La7RhPt4 in Cm by r2SCAN meta-GGA => bulk modulus 58 GPa